r2SCAN meta-GGA gives BaMgAg4Zn2 (R-3m) a states at the Fermi level of 0.44 per eV per atom. r2SCAN meta-GGA predicts that Zr5B2Te (I4/mcm) has a magnetisation of 0.051 T and a spin polarisation at Fermi level of -11 %.